First-principles data

HSE06 run on (101)-oriented tetragonal CuHf₄P surface in P4/mcc, no. 124, 8.1-Å-thick slab finished: electron work function = 3.63 eV
r2SCAN run on (112̄0)-oriented hexagonal C₂GaSbSc₄ surface in P6̄m2, no. 187, 6.6-Å-thick slab finished: calculated bandgap energy = 0.00 eV
PBEsol run on (010)-oriented orthorhombic Ca₂MnO₄ surface in Pbam, no. 55, 4.6-Å-thick slab finished: surface energy γ = 1.66 J m-2
TM run on orthorhombic Ni₃Si₄Ti in Pmc2₁, no. 26 finished: average DOS within approximately ±0.4 eV of the Fermi level = 0.433 states/eV per atom
PBEsol run on hexagonal Co₃Zn in P6̄m2, no. 187 finished: heat of formation = 0.02 eV atom⁻¹
r2SCAN run on monoclinic Au₈CaNi₄ in C2/m, no. 12, neutral Ca antisite on the Ni site, pure-element reservoirs, 26-atom supercell finished: formation enthalpy = -0.13 eV
mBEEF run on trigonal CrO₈RbS₂ in P3̄, no. 147 finished: largest atomic spin magnetic moment = 2.897 μ_B
r2SCAN-L run on triclinic N₂Zr₅ in P1̄, no. 2, neutral interstitial O, supercell size: 28 atoms finished: average DOS within approximately ±0.4 eV of the Fermi level = 0.647 states/eV per atom
r2SCAN+rVV10 run on tetragonal CoRhTi₄ in P4/mmm, no. 123 (remark: doubtful: it includes the strain energy of another functional's geometry) finished: heat of formation = -0.47 eV atom⁻¹
HSE06 run on Mg4CdTe5 in R3m, (11-20) surface, 4.6 Å film finished: average nearest-neighbor distance ⟨dNN⟩ = 2.721 angstrom, geometric slab thickness excluding atomic radii = 2.853 angstrom, shortest nearest-neighbor distance = 2.713 angstrom
r2SCAN run on (001)-oriented orthorhombic NiScTi surface in Pnma, no. 62, 3.7-Å-thick slab finished: electron work function = 2.75 eV
r2SCAN+D3(BJ) run on monoclinic Mo₂Se₃Te in P2/m, no. 10 finished: heat of formation = -0.63 eV atom⁻¹